1. Al5P3As2 (R3m): PBE minimum optical phonon frequency ω_min at the Γ point (imaginary modes negative) 60.34 1/cm